When Si: the Si(001) surface with 1 B and 1 C added, structure 4f65d4 is calculated with r2SCAN, the total energy change from the initial state is -2.10 eV.

When BN: monolayer hexagonal BN with 3 C and 1 O added, and 3 B removed, structure 2b4d71 is calculated with PBEsol, the total energy change from the initial state is -4.53 eV.

When GaN: GaN with 1 C, 1 O and 1 H added, and 2 Ga and 1 N removed, structure 46d2ba is calculated with r2SCAN, the total energy change from the initial state is -0.51 eV.

When Al2O3: α-Al2O3 with 1 C and 1 N added, and 1 Al and 2 O removed, structure 06fa72 is calculated with PBEsol, the total energy change from the initial state is -1.02 eV.

When HfO2: monoclinic HfO2 with 2 Ti and 2 H added, and 2 Hf removed, structure ecdf39 is calculated with r2SCAN, the total energy change from the initial state is -1.28 eV.

When MgO: MgO with 1 B and 2 H added, and 1 Mg removed, in charge state +1, structure 1dfc62 is calculated with PBEsol, the total energy change from the initial state is -1.63 eV.

When SiC: 4H-SiC with 1 C, 2 N and 1 P added, and 3 Si removed, structure de6a53 is calculated with r2SCAN, the total energy change from the initial state is -1.76 eV.

We ran PBEsol on Ge: germanium with 4 O and 1 Sn added, and 1 Ge removed, structure 73fcb7 and found that its total energy change from the initial state is -0.68 eV.